formula, case, theory, remark, "complex binding energy ((Al_Hf-F_O)^{+2} from Al_Hf^{+1} + F_O^{+1}, energy released on pairing) [eV]"
ferroelectric orthorhombic hafnium(IV) oxide, substitutional aluminum on the hafnium site complexed with substitutional fluorine on the oxygen site, PBE0, the host may rearrange around Al_Hf–F_O(+2); the host may rearrange around Al_Hf(+1), 0.10